First-principles data

crystal  case  functional  remark  common logarithm of the rate constant of the back reaction in s⁻¹ per site, at 300 °C and unit coverages
reaction Ti(CH3)2Cp2* → Ti(CH2)(CH3)Cp2* + H* on Si/Ti-terminated C54-TiSi2(131) (axes a < b < c)  -  harmonic transition-state theory on optB88-vdW//rev-vdW-DF2  the same calculation in rev-vdW-DF2 missed its lab check on barriers; an adsorbate's ring lies on the surface, and has nearly left its metal; the barrier may be too low, as DFT didn't follow the whole path  7.1
reaction Rh(cod)(Cp)* + O* → Rh(cyclo[CH$_{2}$CH$_{2}$CHCHCH$_{2}$CHCHCH])(Cp)* + OH* on Rh(100)  cod: 1,5-cyclooctadiene  harmonic transition-state theory on r2SCAN+rVV10//rev-vdW-DF2  the same calculation in rev-vdW-DF2 missed its lab check on barriers; an adsorbate's ring lies on the surface, and has nearly left its metal; a lower path, on which other bonds change too, may exist  -18.7